{"compound": "MoPtNi", "space_group": "Imm2", "system": "(100) surface, 6.7 Å film", "method": "PET-OMat-S (machine-learned potential)", "surface energy [J/m2]": 2.51}
{"compound": "vanadium molybdenum nitride (VMoN2)", "space_group": "P-3m1, no. 164", "system": "(10-10) surface, 4.9 Å thin film", "method": "DFT-PBE", "surface energy [J/m2]": 1.96}
{"compound": "ordered GeS0.25Se0.25Te0.5", "space_group": "Cm, no. 8", "system": "(0 1 0) surface, 6.0 Å thin film", "method": "DFT-PBE", "remark": "doubtful: it includes the strain energy of another functional's geometry", "surface energy [J/m2]": 0.31}
{"compound": "C1 Ge1 Si1 Sn1", "space_group": "P3m1, no. 156", "system": "(11-20) surface, 5.6 Å thin film", "method": "PBE+D3", "remark": "doubtful: it includes the strain energy of another functional's geometry", "surface energy [J/m2]": 1.12}
{"compound": "tantalum niobium carbide (Ta2NbC3)", "space_group": "Immm, no. 71", "system": "(0 0 1) surface, 4.7 Å thin film", "method": "PET-MAD-S 1.6 (machine-learned potential)", "surface energy [J/m2]": 3.90}
{"compound": "Al4P2AsSb", "space_group": "R3m", "system": "(11-20) surface, 10.1 Å film", "method": "DFT (LDA)", "remark": "doubtful: it includes the strain energy of another functional's geometry", "surface energy [J/m2]": 0.80}
{"compound": "MoGaSi", "space_group": "P3212", "system": "(0001) surface, 6.6 Å film", "method": "PET-OMAD-S (machine-learned potential)", "surface energy [J/m2]": 2.17}
{"compound": "yttrium indium nitride (YInN2)", "space_group": "P4/mmm, no. 123", "system": "(1 1 0) surface, 7.2 Å thin film", "method": "DFT-r2SCAN", "surface energy [J/m2]": 0.99}